First-principles data

rhombohedral MgTiCl6 (space group R3) | r2SCAN+rVV10 with independent particles and G0W0's gap, at long wavelengths | long-wavelength birefringence in the independent-particle approximation 0.019 | independent-particle refractive index in the long-wavelength limit 1.89
orthorhombic KNa2PO4 (space group Pmn2_1) | r2SCAN+rVV10 | mean atomic volume 14.0 Å3/atom
ZrNiAl (space group P-62m) | r2SCAN | ρ_calc 6.18 g/cc | formation energy ΔEcp relative to the most competing phases -63 meV per atom | cohesive energy Ec 5.32 eV atom⁻¹ | N(EF) 0.34 per eV per atom
cubic YbPt4Ge12 (space group Im-3) | r2SCAN | mean atomic volume 19.0 Å3/atom
monoclinic GeNb2Te4 (space group P2_1/c) | r2SCAN+rVV10 | heat of formation -0.55 eV atom⁻¹
triclinic NaSrB5O9 (space group P1) | r2SCAN+rVV10 | ε(0) 5.7
Li2RhPt (space group P-6m2) | r2SCAN+rVV10 | mean atomic volume 13.2 Å3/atom
rhombohedral CaYAgS3 (space group R3m) | HSE06 | computed smallest direct band-gap energy Eg,dir 2.19 eV
Li2NiH4 (space group I4/mmm) | PBEsol, harmonic | minimum PBEsol ω_opt at Γ (< 0 if imaginary) 232 1/cm | highest zone-centre vibrational frequency in PBEsol neglecting LO–TO splitting 1700 1/cm | lowest phonon frequency at cell-doubling q-points (PBEsol, negative if imaginary) 84 1/cm | GGA-PBEsol frequency of the leading phonon instability (negative, 0 if absent) 0 1/cm | maximum lattice vibrational frequency at the PBEsol level 1755 1/cm | PBEsol mean phonon frequency ⟨ω⟩ 663 1/cm
CaYSe2 (space group P4/mmm) | r2SCAN | mean atomic volume 24.7 Å3/atom
KNa4In2 (space group C2/m) | r2SCAN | computed Eg 0.00 eV
RuCuBe2 (space group P4/mmm) | r2SCAN | spin polarization of the current (negative for minority spin) 0.0 %